Calculated properties

compound, space group, theory, lattice constant a [angstrom], cell parameter along the b axis [angstrom], lattice constant c [angstrom], density [g/cm^3], average nearest-neighbor distance ⟨d_NN⟩ [angstrom]
LaGeNO₂, Imma, HSE06 hybrid DFT, 5.470, 7.526, 5.560, 7.473, 2.036